DFT results

Calculations on AgAlGeSe4 (space group I-4) with r2SCAN+rVV10 yield a bulk modulus of 40 GPa.
Calculations on La$_{2}$SrTe$_{4}$ (space group I$\bar{4}$2d) with r2SCAN+rVV10 yield a bulk modulus of 48 GPa.
Calculations on Ba$_{2}$O$_{2}$F$_{2}$ (space group C2/m) with r2SCAN yield a shear modulus of 30 GPa and a Young's modulus of 78 GPa.
With r2SCAN, we obtain for NiBa$_{3}$O$_{4}$ (space group Pbam) a net moment of 0.00 μB/atom.
With PBEsol, we obtain for Bi$_{2}$Sc$_{5}$ (space group Pnma) (remark: the magnetic order is undecided) a largest atomic moment of 0.17 μB, a magnetisation of 0.00 T, a size of the spin polarisation at Fermi level of 0.00 % and a lead of parallel spins over the best other order of 0.0 meV per magnetic atom.
With r2SCAN+U, we obtain for O'3-sodium nickel dioxide (space group C2/m) an energy of formation of -1.36 eV/atom.
With r2SCAN+rVV10, we obtain for BiSiTe$_{3}$ (space group P$\bar{3}$1m) (remark: without LO-TO splitting) a top optical phonon of 496 cm-1.
With r2SCAN, we obtain for the (112) surface of Fe6AlB2 (space group Immm) a work function of 4.54 eV.
With r2SCAN+rVV10, we obtain for InAsF$_{6}$ (space group R$\bar{3}$) a largest acousto-optic figure of merit for longitudinal sound of 31.65 10⁻¹⁵ s³/kg, a largest Brillouin figure n⁷p²/ρv of 320.9 10⁻⁹ m² s/kg, a change of the mean refractive index with pressure of 27.27 10⁻³ per GPa and a largest stress-optic coefficient of 16.3 per TPa.
With r2SCAN+rVV10, we obtain for Sn$_{2}$MgAs$_{2}$ (space group Cmc2$_{1}$) an energy of formation of -0.24 eV/atom.
With r2SCAN, we obtain for La$_{2}$O$_{4}$ (space group C2/m) a net moment of 0.00 μB/atom.
With r2SCAN+rVV10, we obtain for AlCu$_{2}$BSe$_{4}$ (space group I$\bar{4}$) a net moment of 0.00 μB/atom.